DFT results

* Al1 Li1 O2 [R3m]: PBEsol static dielectric constant κ 8.4
* Cs1 O4 Os1 Rb1 [I-4]: PBEsol static dielectric constant κ 5.1
* ordered Li3As0.5Sb0.5 [P-6m2]: PBEsol static dielectric constant κ 12.8
* Br6 Ca1 K1 Na1 Sr1 [R3]: PBEsol static dielectric constant κ 6.5
* Al1 Ga1 Mg1 O4 [Cm]: r2SCAN static dielectric constant κ 9.1
* NaZnCdInS4 [Cm]: PBEsol (remark: doubtful) static dielectric constant κ 9.7
* Ag3 S6 Sc1 Y2 [P31m]: PBEsol static dielectric constant κ 15.9
* Au1 Ca1 Cl1 O2 Sr1 [P2/m]: PBEsol static dielectric constant κ 9.2